The (102) surface of LaCu2Sn2 (P4/nmm) was studied in r²SCAN, where its E_surf equals 1.00 J/m². Within LDA against the same mixture relaxed again, Pa4Al3 (P6/mmm) (compare: mixture) is found to have an E(compound) − E(competing-phase mixture) in DFT-LDA of 61 meV/atom.